Simulation summary

Within PET-OMat-S (machine-learned potential), Hf₂Zn₂Sn intermetallic in Cmmm, #65 (remark: without LO-TO splitting) is found to have a highest phonon wavenumber at q = 0 (without LO–TO splitting) of 236 cm⁻¹.
Within r2SCAN, Zr₂ScAl₉ intermetallic in P3̄m1, #164 is found to have a formation energy of -0.5 eV per atom.
half-Heusler MnCoTe was studied in r2SCAN, where its formation energy equals -0.2 eV per atom.
Within PET-OMat-S (machine-learned potential), CuInSn intermetallic in P4₂/mmc, #131 is found to have a formation energy of 0.0 eV per atom.
the titanium bismuth sulfide TiBiS₂ in P6̄m2, #187 ([112̄0], [0001] shear strain component = +1.8%) was studied in PET-OMat-S (machine-learned potential), where its softest optical mode frequency at q = 0 (negative if unstable) equals 45.30 cm⁻¹.
Within PBEsol, BeCuAgGeS₄ in I4̄, #82 is found to have a formation energy of -0.5 eV per atom.
Co2PtNiAl2 in P-4m2 was studied in HISS, where its calculated band gap Eg equals 0.0 eV.
Within r2SCAN, MgYPt₄ intermetallic in F4̄3m, #216 is found to have a DOS near EF (about ±0.2 eV) of 0.402 states/eV per atom, a G_Hill of 70.65 GPa, a Hill-averaged Young's modulus of 187.1 GPa, an elastic tensor component C11 of 252.0 GPa, an elastic tensor component C12 of 140.5 GPa and an elastic tensor component C44 of 82.78 GPa.
Within vdW-DF, Sn₂OBr₂ in C2/m, #12 (remark: doubtful: it relaxed to a cell whose proportions differ from the given one's by over 8%) is found to have a harmonic mean of the directional hole effective masses of 0.888 m₀.
Na2Mg2Si2O7 in P-31m was studied in PBEsol, where its average electronic part of the relative permittivity equals 2.842, its long-wavelength index of refraction (isotropic average) equals 1.686 and its ne − no equals 0.013. In experiments on Na2Mg2Si2O7 (phase not stated), the refractive index is 1.646 (at 589 nm, middle principal value).
Within GW (G0W0 from r²SCAN), Al₄As₃Bi in P4̄3m, #215 (using the Ga₄As₃Bi cell parameters) is found to have a calculated direct gap Eg,dir of 1.140 eV.
MgCdHg2Te4 in I-42m was studied in PBEsol, where its average volume per atom equals 34 A^3/atom.
cobalt distannide in I4/mcm, #140 (+2.4% uniaxial strain parallel to [100]) was studied in HSE06, where its DOS near EF (about ±0.2 eV) equals 0.319 states/eV per atom, its strain energy equals 6.630 meV atom⁻¹ and its applied uniaxial stress (σ > 0 for tension) equals 4.796 GPa.
Within rVV10, Pd2PtSn in P4/mmm is found to have a calculated band gap Eg of 0.0 eV.
the silver indium iodide AgInI₄ in I4̄, #82 (under an applied pressure of 3 GPa) was studied in r²SCAN+D3(BJ)-ATM (remark: without LO-TO splitting), where its highest phonon wavenumber at q = 0 (without LO–TO splitting) equals 190 cm⁻¹.
Within PBEsol, ScInAl2N4 in C2/m (-0.8% biaxial strain in the (100) plane) is found to have a softest optical mode frequency at q = 0 (negative if unstable) of 166.5 cm⁻¹, a Tr(κL)/3 at 300 K of 14.32 W m⁻¹ K⁻¹ and an isotropic average of the lattice thermal conductivity tensor at 300 K in the absence of isotopic disorder of 14.33 W m⁻¹ K⁻¹.
Within r2SCAN, Na2BeGeSe3S in P1 is found to have a softest optical mode frequency at q = 0 (negative if unstable) of 67.07 cm⁻¹, an average electronic part of the relative permittivity of 5.080 and a long-wavelength index of refraction (isotropic average) of 2.254.
Within optPBE-vdW, the zirconium vanadium gallium nitride ZrV₂GaN in Cmcm, #63 is found to have a formation energy of -0.8 eV per atom.
TaRu₃ intermetallic in I4/mmm, #139 was studied in r²SCAN+SOC, where its average volume per atom equals 15 A^3/atom.
Within vdW-DF2, the barium platinum zinc antimonide Ba₂PtZnSb₂ in Amm2, #38 is found to have an average volume per atom of 34 A^3/atom.
Within LDA, Al₃NAs₂ in I4̄m2, #119 (biaxially strained by +1.5% in the (001) plane) is found to have an average volume per atom of 17 A^3/atom.
Within r2SCAN, the zirconium ruthenium telluride ZrRuTe in F4̄3m, #216 is found to have a unit-cell parameter a of 6.294 angstrom, a calculated density of 8.522 g cm⁻³, a mean nearest-neighbour distance of 2.725 angstrom, a shortest Ru–neighbor distance in the first coordination shell of 2.725 angstrom and a d_max from Ru to its first coordination shell of 2.725 angstrom.
Within PET-OMat-S (machine-learned potential), ordered Al₀.₅Ga₀.₅N in Pmc2₁, #26 is found to have a mixing energy relative to AlN and GaN in the P63mc structure of 3.349 meV atom⁻¹.
ZrAl3-type Pd3In in I4/mmm (+1% biaxial strain in the (100) plane) was studied in PBEsol, where its average volume per atom equals 16 A^3/atom.